Calculated properties

[r2SCAN ΔSCF on r2SCAN+rVV10 geometries] bare Cu(111), Pt atom (in C8H13Pt; bonded to 7 C, and to 3 Cu of the surface) of the adsorbed product of the step Pt(MeCp)Me3 → Pt(MeCp)Me2* + Me*, coverage 1.14 per nm² (remark: not checked against measurements; the product may have lower forms; less sure for a transition metal in a compound): core-level Pt 4f7/2 binding-energy shift (relative to Pt bonded to 8 C in gaseous Pt(MeCp)Me3, after adding the adsorbate-free surface's work function) = -1.48 eV, initial-state part of the Pt 4f7/2 shift (relative to Pt bonded to 8 C in gaseous Pt(MeCp)Me3, after adding the adsorbate-free surface's work function) = 1.20 eV, final-state (screening) part of the Pt 4f7/2 shift (relative to Pt bonded to 8 C in gaseous Pt(MeCp)Me3, after adding the adsorbate-free surface's work function) = -2.68 eV